Within r²SCAN, the O-site F dopant in low-density a-InGaZnO4 (5.24 g/cc) (at the oxygen site bound to gallium at 1.81 and 1.86 Å and to zinc at 2.00 Å before defect formation) (remark: a learned potential made the glass; not checked against measurements; one site in one model) is found to have a (1+/1−) thermodynamic transition level below the conduction band edge of -0.83 eV.